Relaxed structures from a DFT study of interstitial H in amorphous In-Al oxide (In:Al = 2:1)

They can include metastable forms and reference structures, such as a clean host or a free molecule. Learned potentials proposed many of the starting structures, and made any amorphous part.

A periodic cell (Al20HIn40O90, charge +1), relaxed in r2SCAN:
151
Lattice="12.4821 0 0 0 12.4821 0 0 0 12.4821" pbc="T T T"
O 4.971 6.78 0.158
In 10.354 11.537 0.307
O 3.179 8.551 0.37
In 0.694 4.18 0.537
O 8.211 11.48 0.49
In 4.655 11.673 0.478
O 5.661 9.728 0.604
In 1.595 10.837 0.628
O 5.096 3.946 0.706
O 7.437 5.571 0.735
O 0.575 9.03 0.674
O 10.343 7.447 0.907
O 7.491 2.202 1.004
Al 5.767 2.375 1.042
O 12.066 2.405 0.975
O 12.429 12.059 0.991
O 2.379 3.081 1.102
Al 11.33 8.941 1.13
O 9.899 0.939 1.25
In 8.711 4.059 1.361
In 8.264 7.348 1.376
O 12.334 5.408 1.892
O 3.191 11.243 1.877
In 3.483 7.222 1.975
In 7.983 0.382 2.06
O 10.709 10.378 2.174
Al 11.107 1.978 2.393
Al 11.051 6.503 2.354
O 4.936 1.914 2.503
In 3.772 3.689 2.526
O 5.992 11.856 2.495
O 9.446 5.677 2.615
O 7.984 8.916 2.648
O 2.699 5.465 2.712
O 11.863 8.075 2.723
O 9.644 2.925 2.827
O 5.373 7.527 2.867
In 6.058 9.616 2.875
O 0.82 10.561 3.278
Al 11.738 11.424 3.3
O 11.531 0.668 3.53
O 5.72 4.564 3.458
Al 0.723 8.809 3.536
O 2.427 8.338 3.573
Al 5.402 0.585 3.712
O 12.144 3.178 3.7
In 0.867 4.91 3.711
O 8.666 11.914 3.732
In 9.295 9.926 3.9
In 2.886 10.931 3.868
Al 5.711 6.255 4.02
O 6.861 1.685 4.067
O 3.728 0.319 4.248
O 11.458 6.008 4.233
In 10.164 4.32 4.281
O 3.023 3.073 4.492
Al 6.515 3.365 4.459
O 4.674 9.856 4.493
O 10.995 10.799 4.844
O 7.144 6.465 4.989
O 9.704 8.086 4.982
O 8.117 3.951 5.136
Al 2.905 1.485 5.229
O 4.389 6.349 5.185
O 0.139 8.477 5.196
O 7.35 9.391 5.169
In 12.013 1.792 5.335
Al 11.247 7.371 5.319
In 8.056 0.298 5.445
In 3.567 8.226 5.482
O 1.343 0.801 5.64
O 1.627 5.308 5.571
Al 8.065 7.845 5.562
O 5.979 12.339 5.596
H 8.248 3.133 5.71
O 2.267 10.337 5.844
In 3.624 4.551 5.857
O 10.774 3.419 6.044
O 5.67 3.571 6.03
In 5.912 10.335 6.33
Al 0.986 9.29 6.487
O 3.665 1.28 6.847
O 7.986 1.891 6.768
In 7.13 5.22 6.819
O 11.411 6.727 6.94
In 10.763 11.326 6.852
O 8.673 11.419 6.89
O 11.125 0.906 7.048
O 1.914 7.901 7.113
In 5.815 1.594 7.16
O 8.203 7.261 7.222
In 0.896 6.027 7.301
O 4.513 8.821 7.271
In 2.031 11.977 7.256
O 0.157 10.419 7.516
In 9.708 2.694 7.665
O 3.167 4.199 7.792
O 5.748 6.115 8.082
O 8.49 4.419 8.193
O 6.654 9.908 8.293
In 9.925 6.752 8.407
O 6.142 12.445 8.541
O 1.426 0.892 8.73
In 3.063 2.306 8.662
In 6.624 7.884 8.764
O 5.368 2.714 8.925
In 3.139 8.261 8.9
O 3.032 11.027 8.888
O 0.572 5.061 9.013
O 10.506 11.484 8.989
In 8.247 11.653 8.955
In 11.844 0.654 9.33
O 11.017 2.653 9.259
In 4.675 4.824 9.321
O 10.658 8.455 9.343
In 5.029 10.768 9.455
O 3.047 6.284 9.636
In 12.07 9.893 9.653
Al 11.708 4.178 9.847
O 10.423 5.359 9.88
O 8.226 7.037 9.893
O 1.312 8.614 9.921
O 3.687 0.91 10.138
O 8.057 1.08 10.197
In 5.917 1.145 10.326
In 8.333 4.919 10.307
Al 1.828 5.042 10.342
O 4.884 8.698 10.301
O 0.547 11.527 10.326
Al 2.236 12.201 10.321
O 3.082 3.733 10.414
O 8.204 10.316 10.492
O 6.263 4.868 10.777
In 9.331 8.606 10.927
O 0.422 3.76 11.036
O 5.943 11.483 11.222
O 11.067 0.716 11.363
O 1.516 1 11.596
O 3.023 11.203 11.636
In 9.242 1.71 11.748
O 9.236 3.753 11.839
In 1.529 7.828 11.779
In 3.138 2.238 11.874
O 1.608 5.837 11.938
O 10.836 9.702 11.97
Al 7.232 10.341 12.015
Al 4.81 8.436 12.105
O 5.051 1.303 12.34
O 7.752 8.586 12.269
Al 0.007 1.032 12.449
Al 5.875 5.329 12.435

A periodic cell (Al20HIn40O90, charge +1), relaxed in HSE06:
151
Lattice="12.4821 0 0 0 12.4821 0 0 0 12.4821" pbc="T T T"
O 4.985 6.78 0.169
In 10.369 11.546 0.329
O 3.172 8.514 0.379
In 0.688 4.192 0.504
O 8.222 11.469 0.481
In 4.64 11.669 0.475
O 5.644 9.717 0.611
In 1.584 10.855 0.636
O 5.125 3.955 0.716
O 0.571 9.053 0.653
O 7.444 5.588 0.774
O 10.346 7.455 0.926
O 7.489 2.194 1.041
Al 5.768 2.375 1.037
O 12.076 2.409 0.967
O 12.43 12.07 0.96
O 2.391 3.13 1.069
Al 11.334 8.95 1.143
O 9.897 0.937 1.241
In 8.71 4.063 1.359
In 8.279 7.367 1.374
O 12.347 5.4 1.883
O 3.185 11.223 1.881
In 7.98 0.358 2.041
In 3.483 7.209 1.982
O 10.705 10.378 2.2
Al 11.066 6.497 2.349
Al 11.123 1.974 2.386
O 4.903 1.906 2.469
In 3.776 3.694 2.517
O 5.982 11.861 2.478
O 9.471 5.663 2.609
O 2.701 5.462 2.721
O 11.887 8.066 2.713
O 7.947 8.909 2.664
O 9.669 2.933 2.8
In 6.021 9.6 2.844
O 5.345 7.512 2.896
O 0.807 10.57 3.298
Al 11.713 11.41 3.345
O 11.533 0.661 3.53
O 5.698 4.556 3.491
Al 0.722 8.818 3.538
O 2.417 8.335 3.578
Al 5.375 0.601 3.668
O 12.164 3.168 3.695
In 0.867 4.906 3.701
O 8.631 11.918 3.736
In 9.253 9.927 3.913
In 2.882 10.936 3.872
O 6.784 1.682 4.114
Al 5.692 6.244 4.051
O 11.47 6.003 4.229
O 3.73 0.312 4.252
In 10.173 4.312 4.258
O 3.079 3.065 4.496
Al 6.494 3.366 4.498
O 4.667 9.844 4.471
O 10.948 10.797 4.864
O 7.118 6.457 5.031
O 9.691 8.07 4.952
O 8.119 3.938 5.116
Al 2.93 1.489 5.239
O 4.365 6.343 5.207
O 0.127 8.491 5.189
O 7.369 9.378 5.214
In 12.028 1.793 5.324
Al 11.239 7.379 5.295
In 8.008 0.26 5.46
In 3.551 8.219 5.459
O 1.609 5.246 5.577
Al 8.07 7.826 5.58
O 1.363 0.832 5.652
H 8.258 3.125 5.679
O 5.964 12.296 5.66
O 2.25 10.366 5.842
In 3.622 4.539 5.868
O 10.765 3.408 6.013
O 5.687 3.595 6.077
In 5.888 10.294 6.328
Al 0.985 9.3 6.476
O 7.989 1.865 6.758
In 7.128 5.205 6.84
O 3.686 1.282 6.854
O 11.401 6.752 6.923
In 10.757 11.348 6.862
O 8.681 11.435 6.925
O 11.141 0.911 7.025
O 1.891 7.895 7.094
In 5.831 1.578 7.185
O 8.241 7.241 7.236
O 4.449 8.837 7.237
In 0.864 6.037 7.259
In 2.058 11.997 7.258
O 0.142 10.413 7.504
In 9.711 2.691 7.631
O 3.217 4.179 7.8
O 5.784 6.125 8.124
O 8.447 4.354 8.201
O 6.608 9.864 8.287
In 9.961 6.801 8.423
O 6.16 12.433 8.579
O 1.434 0.909 8.715
In 3.08 2.304 8.667
In 6.674 7.871 8.795
O 5.384 2.696 8.945
In 3.153 8.22 8.876
O 3.056 11.079 8.891
O 0.587 5.064 8.972
O 10.519 11.506 8.99
In 8.26 11.683 8.975
O 11.031 2.654 9.213
In 11.857 0.667 9.324
In 4.693 4.815 9.332
O 10.7 8.468 9.391
In 5.035 10.751 9.46
O 3.068 6.27 9.622
In 12.119 9.906 9.61
Al 11.723 4.177 9.797
O 10.426 5.34 9.82
O 8.272 7.047 9.908
O 1.354 8.632 9.913
O 3.685 0.93 10.151
O 8.049 1.058 10.244
In 5.915 1.133 10.339
In 8.343 4.912 10.276
Al 1.833 5.049 10.315
O 4.867 8.694 10.308
O 0.553 11.543 10.302
Al 2.243 12.216 10.317
O 3.085 3.74 10.412
O 8.171 10.306 10.466
O 6.285 4.892 10.784
In 9.341 8.647 10.936
O 0.414 3.777 11.008
O 5.923 11.466 11.239
O 11.067 0.736 11.351
O 1.513 1.022 11.583
O 3.002 11.225 11.655
In 9.256 1.718 11.75
O 9.199 3.753 11.833
In 1.524 7.847 11.77
In 3.136 2.246 11.866
O 1.567 5.861 11.893
O 10.811 9.715 12.01
Al 7.228 10.341 12.011
Al 4.797 8.425 12.106
O 5.051 1.308 12.333
O 7.765 8.6 12.273
Al 0.005 1.043 12.429
Al 5.9 5.339 12.445

A periodic cell (Al20HIn40O90, charge +1), relaxed in r2SCAN:
151
Lattice="12.4821 0 0 0 12.4821 0 0 0 12.4821" pbc="T T T"
Al 12.429 0.972 0.005
O 5.017 6.831 0.207
In 10.271 11.505 0.236
In 0.677 4.137 0.529
O 7.53 5.651 0.545
O 3.168 8.552 0.476
O 0.534 9.029 0.547
O 8.153 11.606 0.5
In 4.68 11.681 0.576
O 5.154 3.985 0.745
O 5.67 9.767 0.658
O 10.339 7.441 0.904
In 1.636 10.74 0.883
O 7.514 2.238 0.967
Al 5.785 2.388 1.039
O 12.061 2.385 0.956
Al 11.328 8.914 1.048
O 12.431 11.998 1.007
O 2.392 3.047 1.12
In 8.254 7.481 1.141
O 9.917 0.926 1.252
In 8.745 4.126 1.355
O 12.362 5.441 1.851
O 3.298 11.153 2.018
In 8.02 0.464 2.149
In 3.512 7.246 2.087
O 10.708 10.352 2.053
Al 11.088 1.986 2.368
Al 11.049 6.502 2.352
O 5.026 1.913 2.54
In 3.823 3.667 2.549
O 8.005 8.949 2.504
O 9.465 5.656 2.615
O 6.046 11.866 2.562
O 2.743 5.446 2.719
O 11.921 8.074 2.68
O 9.622 2.913 2.83
O 5.402 7.561 2.904
In 6.095 9.64 2.955
O 0.877 10.534 3.201
Al 11.782 11.415 3.159
O 11.595 0.652 3.431
O 5.828 4.535 3.493
O 12.138 3.2 3.61
Al 0.744 8.795 3.575
In 0.87 4.923 3.671
O 2.476 8.377 3.675
Al 5.514 0.613 3.784
In 9.327 9.915 3.766
O 8.721 11.916 3.765
O 7.07 1.723 4.009
Al 5.751 6.237 3.996
In 2.979 10.889 4.006
O 11.465 5.993 4.218
O 3.823 0.304 4.291
In 10.118 4.309 4.322
O 3.042 3.04 4.494
Al 6.751 3.392 4.513
O 4.774 9.873 4.696
O 11.066 10.681 4.697
O 7.177 6.504 4.923
O 9.748 8.108 4.954
O 7.4 9.384 4.987
Al 2.932 1.451 5.229
In 12.102 1.805 5.184
O 4.429 6.329 5.172
O 0.16 8.436 5.216
O 8.241 4.008 5.287
Al 11.257 7.342 5.313
In 8.332 0.5 5.459
O 1.657 5.271 5.526
Al 8.101 7.857 5.477
O 6.146 0.015 5.57
O 1.349 0.747 5.561
In 3.707 8.229 5.63
In 3.676 4.522 5.84
O 2.26 10.331 5.948
O 5.728 3.47 6.007
O 10.55 0.661 6.128
O 10.961 3.402 6.066
In 6.389 10.555 6.349
Al 0.995 9.229 6.529
In 7.178 5.232 6.719
In 10.65 10.986 6.728
O 8.533 11.253 6.803
O 3.634 1.216 6.869
O 11.378 6.672 6.929
H 10.483 0.734 7.111
In 5.817 1.587 7.162
O 8.05 1.603 7.233
In 0.874 5.944 7.241
O 8.162 7.341 7.153
O 1.901 7.841 7.158
In 2.026 12.003 7.3
In 9.554 3.028 7.532
O 4.538 8.588 7.521
O 0.036 10.302 7.516
O 3.148 4.187 7.761
O 5.74 5.968 7.998
O 8.521 4.673 8.239
O 6.664 9.855 8.309
O 1.233 1.092 8.445
In 9.859 6.791 8.367
O 10.442 12.168 8.531
O 6.071 12.4 8.519
In 2.987 2.293 8.642
In 6.483 7.813 8.588
In 8.281 12.09 8.843
O 5.276 2.655 8.934
O 0.564 5.092 9.013
In 3.118 8.101 8.984
O 10.534 8.732 9.019
O 2.973 11.043 8.963
O 10.984 2.746 9.073
In 4.68 4.741 9.308
In 5.013 10.671 9.384
In 11.919 0.824 9.484
O 3.089 6.173 9.72
In 12.183 9.767 9.693
Al 11.66 4.23 9.809
O 8.179 7.145 9.818
O 10.44 5.49 9.92
O 1.312 8.488 10
O 3.562 0.871 10.15
O 0.523 11.533 10.161
In 5.791 1.098 10.335
O 7.903 1.241 10.271
Al 1.808 4.978 10.342
O 3.03 3.648 10.4
In 8.352 5.056 10.418
O 4.786 8.721 10.382
Al 2.236 12.08 10.434
O 8.337 10.752 10.451
In 9.21 8.876 10.615
O 6.252 4.895 10.758
O 0.35 3.751 11.009
O 5.842 11.482 11.197
O 10.992 0.703 11.387
O 1.368 1 11.49
In 9.128 1.725 11.824
O 9.299 3.776 11.84
O 10.808 9.681 11.829
O 2.95 11.234 11.823
In 3.048 2.171 11.873
In 1.586 7.726 11.874
Al 7.234 10.523 11.929
O 1.64 5.745 11.956
O 7.746 8.784 12.069
Al 4.808 8.489 12.175
O 4.996 1.308 12.373
Al 5.879 5.366 12.418

A periodic cell (Al20HIn40O90, charge +1), relaxed in HSE06:
151
Lattice="12.4821 0 0 0 12.4821 0 0 0 12.4821" pbc="T T T"
O 5.031 6.827 0.21
In 10.306 11.52 0.27
In 0.679 4.152 0.507
O 3.162 8.516 0.489
O 0.524 9.053 0.544
O 8.178 11.606 0.479
O 7.522 5.664 0.619
In 4.649 11.664 0.561
O 5.633 9.759 0.685
O 5.173 3.978 0.755
O 12.065 2.399 0.943
O 10.327 7.449 0.936
In 1.603 10.779 0.856
O 12.417 12.018 0.949
O 7.512 2.217 0.985
Al 5.784 2.376 1.052
O 2.4 3.078 1.096
In 8.248 7.505 1.136
Al 11.321 8.923 1.068
O 9.915 0.927 1.247
In 8.75 4.127 1.353
O 12.382 5.44 1.849
O 3.254 11.179 2.003
In 8.013 0.44 2.136
In 3.508 7.239 2.101
O 10.713 10.358 2.094
Al 11.1 1.98 2.356
Al 11.063 6.492 2.353
O 5.017 1.915 2.55
In 3.825 3.671 2.54
O 7.975 8.95 2.512
O 9.502 5.624 2.617
O 6.043 11.861 2.57
O 2.743 5.444 2.73
O 11.94 8.064 2.673
O 9.64 2.911 2.809
O 5.377 7.553 2.93
In 6.067 9.632 2.939
O 0.859 10.545 3.223
Al 11.754 11.395 3.229
O 11.603 0.642 3.426
O 5.807 4.532 3.512
O 12.155 3.19 3.6
Al 0.749 8.802 3.568
In 0.87 4.918 3.673
O 2.477 8.389 3.682
Al 5.512 0.613 3.786
In 9.293 9.916 3.771
O 8.713 11.924 3.767
O 7.06 1.719 4.021
Al 5.727 6.227 4.016
In 2.979 10.884 3.99
O 11.478 5.987 4.219
O 3.819 0.295 4.303
In 10.114 4.304 4.299
O 3.076 3.044 4.493
Al 6.739 3.388 4.518
O 4.762 9.867 4.686
O 11.022 10.669 4.731
O 9.731 8.086 4.907
O 7.139 6.508 4.958
O 7.408 9.38 5.004
Al 2.947 1.466 5.228
In 12.098 1.811 5.167
O 4.399 6.317 5.182
O 0.155 8.443 5.201
O 8.233 4.024 5.255
Al 11.248 7.353 5.285
In 8.324 0.508 5.455
O 1.631 5.22 5.548
Al 8.1 7.845 5.475
O 6.148 0.017 5.585
O 1.356 0.815 5.601
In 3.71 8.224 5.625
In 3.663 4.516 5.849
O 2.233 10.374 5.945
O 10.939 3.392 6.032
O 5.743 3.462 6.024
O 10.548 0.668 6.114
In 6.415 10.57 6.34
Al 0.985 9.247 6.511
In 7.181 5.206 6.714
In 10.634 11.01 6.738
O 8.527 11.272 6.819
O 3.653 1.216 6.872
O 11.359 6.702 6.91
H 10.484 0.741 7.092
O 1.882 7.859 7.147
In 5.839 1.593 7.183
O 8.064 1.615 7.221
In 0.838 5.986 7.212
O 8.193 7.343 7.152
In 2.121 12.04 7.281
In 9.574 3.026 7.524
O 4.519 8.513 7.514
O 12.457 10.251 7.507
O 3.214 4.151 7.769
O 5.793 5.948 8.031
O 8.509 4.636 8.227
O 6.599 9.838 8.273
In 9.874 6.815 8.376
O 1.304 1.023 8.529
O 10.433 12.211 8.511
O 6.084 12.402 8.539
In 6.511 7.803 8.557
In 3.017 2.29 8.662
In 8.283 12.114 8.851
O 5.302 2.643 8.957
O 11.039 2.741 9.019
O 0.59 5.099 8.976
In 3.133 8.059 8.982
O 2.997 11.07 8.952
O 10.571 8.697 9.101
In 4.706 4.73 9.321
In 5.013 10.666 9.405
In 11.928 0.811 9.476
In 12.239 9.744 9.643
O 3.118 6.147 9.71
Al 11.69 4.231 9.763
O 8.199 7.15 9.814
O 10.441 5.458 9.869
O 1.347 8.477 10.004
O 3.584 0.882 10.168
O 0.504 11.515 10.173
O 7.9 1.221 10.298
Al 1.82 4.982 10.325
In 5.794 1.089 10.352
O 3.035 3.646 10.405
In 8.352 5.044 10.373
O 4.758 8.735 10.396
O 8.304 10.724 10.405
Al 2.22 12.112 10.4
In 9.218 8.884 10.646
O 6.274 4.9 10.778
O 0.352 3.775 10.989
O 5.836 11.472 11.212
O 10.98 0.734 11.366
O 1.36 1.027 11.464
In 9.121 1.727 11.838
O 9.246 3.778 11.832
O 2.92 11.262 11.809
In 3.049 2.171 11.873
O 1.615 5.768 11.924
In 1.572 7.742 11.889
O 10.759 9.685 11.895
Al 7.25 10.536 11.908
O 7.728 8.795 12.069
Al 4.799 8.48 12.182
O 4.99 1.3 12.387
Al 5.899 5.366 12.438
Al 12.419 1.001 12.453

A periodic cell (Al20HIn40O90, charge -1), relaxed in r2SCAN:
151
Lattice="12.4821 0 0 0 12.4821 0 0 0 12.4821" pbc="T T T"
O 4.925 6.796 0.183
In 10.332 11.503 0.263
O 3.153 8.565 0.367
O 8.186 11.498 0.44
In 4.623 11.7 0.423
In 0.641 4.108 0.494
O 7.452 5.604 0.589
O 0.568 8.99 0.645
O 5.633 9.77 0.589
O 5.116 3.956 0.67
In 1.635 10.763 0.7
O 12.424 11.967 0.846
O 7.518 2.208 0.926
O 10.343 7.428 0.878
O 12.118 2.311 1.001
Al 5.789 2.384 1.001
O 2.397 3.104 1.039
Al 11.339 8.887 1.109
O 9.901 0.907 1.223
In 8.729 4.122 1.321
In 8.251 7.356 1.408
O 12.214 5.24 1.895
O 3.258 11.16 1.919
In 7.986 0.385 2.036
In 3.462 7.263 2.026
O 10.705 10.312 2.139
Al 11.074 1.901 2.352
Al 11.003 6.433 2.367
O 6.02 11.911 2.448
O 4.96 1.948 2.464
In 3.796 3.732 2.474
O 2.633 5.474 2.643
O 9.331 5.76 2.553
O 7.944 8.979 2.632
O 9.715 2.987 2.737
O 11.934 7.974 2.68
O 5.372 7.612 2.824
In 6.015 9.695 2.845
O 0.84 10.51 3.223
Al 11.743 11.314 3.26
O 11.618 0.557 3.381
O 5.736 4.665 3.418
Al 0.781 8.751 3.505
O 2.515 8.425 3.582
Al 5.509 0.668 3.69
In 0.812 4.806 3.693
O 8.669 11.986 3.742
O 6.979 1.87 3.92
O 12.087 3.079 3.919
In 9.251 9.982 3.894
In 2.924 10.946 3.946
Al 5.682 6.349 3.996
O 3.844 0.32 4.201
O 11.377 5.897 4.208
O 3.013 3.091 4.394
Al 6.681 3.537 4.436
In 10.139 4.087 4.471
O 4.803 9.943 4.629
O 10.999 10.769 4.821
O 9.778 8.072 4.941
O 7.067 6.637 4.972
O 4.339 6.444 5.139
O 0.187 8.375 5.136
Al 3.029 1.499 5.173
O 8.167 4.144 5.173
O 7.551 9.457 5.216
In 12.05 1.443 5.273
Al 11.288 7.287 5.279
O 6.16 0.061 5.426
In 8.265 0.734 5.362
O 1.519 0.688 5.473
O 1.641 5.303 5.477
Al 8.15 7.857 5.54
O 9.984 1.904 5.647
In 3.734 8.364 5.654
In 3.659 4.562 5.763
O 5.694 3.71 5.948
O 2.216 10.268 5.877
In 6.374 10.699 6.32
O 10.823 4.182 6.511
Al 0.984 9.132 6.482
O 3.835 1.559 6.734
H 11.069 5.1 6.74
In 7.14 5.27 6.739
O 8.602 11.645 6.828
O 11.516 6.718 6.941
In 10.683 11.169 6.857
O 11.951 0.328 7.069
In 5.958 1.747 7.113
O 1.987 7.82 7.12
O 8.268 7.226 7.184
In 1.105 5.898 7.31
In 1.594 11.938 7.263
In 9.443 2.845 7.508
O 0.029 10.119 7.529
O 4.539 8.806 7.562
O 3.072 4.324 7.713
O 5.707 6.127 8.01
O 6.768 9.931 8.246
O 8.175 4.304 8.275
In 9.953 6.801 8.387
O 6.089 12.42 8.417
In 3.105 2.324 8.566
O 1.488 0.987 8.739
In 6.534 7.902 8.691
O 2.928 11.083 8.841
O 5.312 2.759 8.918
O 10.932 2.594 9.018
O 0.501 5.016 8.985
In 3.075 8.248 8.983
O 10.412 11.471 8.959
In 8.226 11.69 8.973
In 11.809 0.673 9.259
In 4.617 4.863 9.271
In 4.958 10.72 9.277
O 10.633 8.438 9.392
Al 11.613 4.088 9.721
O 10.332 5.281 9.734
O 2.943 6.265 9.668
In 12.031 9.874 9.702
O 8.173 7.062 9.846
O 1.274 8.623 9.99
O 3.696 0.922 10.121
O 7.975 1.056 10.199
O 0.509 11.578 10.151
In 5.849 1.096 10.255
O 3.004 3.714 10.348
In 8.246 4.949 10.303
Al 1.724 4.979 10.324
O 4.873 8.704 10.329
Al 2.217 12.24 10.255
O 8.203 10.323 10.499
O 6.164 4.946 10.733
In 9.266 8.583 10.939
O 0.27 3.708 10.99
O 5.873 11.443 11.122
O 11.017 0.737 11.313
O 1.485 1.027 11.529
O 2.948 11.252 11.644
In 9.169 1.706 11.739
In 3.131 2.23 11.817
O 9.23 3.757 11.785
In 1.53 7.756 11.801
O 1.499 5.768 11.916
O 10.835 9.673 11.931
Al 7.186 10.354 11.977
Al 4.797 8.454 12.119
O 5.053 1.302 12.316
O 7.705 8.596 12.29
Al 12.471 0.983 12.383
Al 5.844 5.365 12.404

A periodic cell (Al20HIn40O90, charge -1), relaxed in HSE06:
151
Lattice="12.4821 0 0 0 12.4821 0 0 0 12.4821" pbc="T T T"
O 4.937 6.775 0.184
In 10.333 11.511 0.275
O 3.152 8.514 0.375
O 8.19 11.481 0.433
In 4.598 11.671 0.404
In 0.642 4.116 0.464
O 0.564 9.018 0.636
O 5.619 9.75 0.59
O 5.135 3.936 0.681
O 7.445 5.605 0.652
In 1.601 10.803 0.674
O 12.402 11.99 0.824
O 7.513 2.183 0.938
O 10.35 7.439 0.882
O 12.111 2.325 0.99
Al 5.783 2.355 1.007
O 2.401 3.131 1.023
Al 11.337 8.904 1.116
O 9.892 0.903 1.215
In 8.72 4.116 1.322
In 8.268 7.359 1.413
O 12.253 5.255 1.883
O 3.214 11.187 1.89
In 7.97 0.354 2.019
In 3.451 7.249 2.047
O 10.697 10.323 2.155
Al 11.075 1.894 2.342
Al 11.025 6.434 2.346
O 6.018 11.894 2.441
O 4.949 1.925 2.462
In 3.803 3.713 2.482
O 9.369 5.744 2.534
O 7.917 8.965 2.643
O 9.726 2.988 2.72
O 2.644 5.455 2.665
O 11.934 7.985 2.672
O 5.349 7.587 2.834
In 5.988 9.67 2.836
O 0.822 10.528 3.249
Al 11.719 11.315 3.293
O 11.629 0.563 3.388
O 5.712 4.664 3.444
Al 0.769 8.768 3.502
O 2.48 8.406 3.567
Al 5.509 0.646 3.693
In 0.817 4.816 3.691
O 8.672 12.011 3.738
O 6.948 1.887 3.94
O 12.089 3.096 3.92
In 9.215 9.997 3.887
In 2.927 10.943 3.919
Al 5.649 6.342 4.022
O 3.842 0.306 4.209
O 11.393 5.912 4.195
O 3.09 3.09 4.424
In 10.136 4.11 4.431
Al 6.668 3.551 4.462
O 4.744 9.912 4.548
O 10.953 10.771 4.834
O 9.744 8.074 4.9
O 7.033 6.647 4.998
O 0.164 8.391 5.131
Al 3.089 1.505 5.205
O 8.175 4.163 5.151
O 4.307 6.459 5.166
Al 11.257 7.316 5.239
O 7.54 9.461 5.226
In 8.252 0.775 5.347
In 12.072 1.467 5.268
O 6.184 0.019 5.391
O 1.549 0.767 5.526
O 1.616 5.216 5.514
Al 8.133 7.859 5.541
O 10.002 1.88 5.665
In 3.744 8.395 5.659
In 3.663 4.569 5.801
O 2.203 10.286 5.867
O 5.715 3.761 5.982
In 6.529 10.772 6.393
O 10.8 4.206 6.47
Al 0.978 9.151 6.466
H 10.987 5.132 6.694
In 7.146 5.282 6.743
O 3.921 1.542 6.752
O 8.594 11.659 6.848
O 11.451 6.744 6.909
In 10.682 11.208 6.855
O 11.979 0.325 7.054
O 1.938 7.814 7.114
In 6.044 1.784 7.157
In 0.972 5.946 7.246
O 8.284 7.229 7.181
In 1.617 11.963 7.257
In 9.447 2.867 7.475
O 0.008 10.117 7.514
O 4.48 8.791 7.586
O 3.171 4.267 7.748
O 5.744 6.119 8.059
O 8.185 4.306 8.264
O 6.743 9.881 8.26
In 9.944 6.835 8.407
O 6.118 12.376 8.432
In 3.15 2.298 8.566
O 1.499 0.998 8.74
In 6.536 7.882 8.738
O 2.937 11.132 8.822
O 0.529 5.017 8.942
O 10.407 11.504 8.94
O 10.95 2.602 8.966
O 5.358 2.722 8.97
In 3.072 8.161 8.975
In 8.244 11.717 9.013
In 11.821 0.685 9.245
In 4.65 4.827 9.293
In 4.94 10.681 9.258
O 10.664 8.438 9.431
Al 11.635 4.092 9.676
O 10.345 5.274 9.693
O 2.99 6.227 9.689
In 12.078 9.865 9.657
O 8.205 7.069 9.857
O 1.303 8.612 9.992
O 3.695 0.921 10.137
O 0.5 11.583 10.128
O 7.963 1.032 10.246
Al 2.215 12.247 10.239
In 5.841 1.049 10.271
In 8.26 4.944 10.279
Al 1.746 4.973 10.294
O 4.877 8.68 10.332
O 3.014 3.698 10.36
O 8.19 10.316 10.492
O 6.2 4.945 10.753
O 0.268 3.71 10.96
In 9.279 8.611 10.952
O 5.85 11.41 11.12
O 11.007 0.764 11.295
O 1.48 1.023 11.533
O 2.923 11.241 11.629
In 9.166 1.714 11.75
In 3.125 2.222 11.821
O 9.193 3.758 11.785
In 1.518 7.763 11.814
O 1.451 5.781 11.868
O 10.818 9.688 11.96
Al 7.177 10.34 11.976
Al 4.791 8.422 12.12
O 5.04 1.276 12.324
O 7.723 8.595 12.296
Al 12.454 1.004 12.364
Al 5.861 5.35 12.424
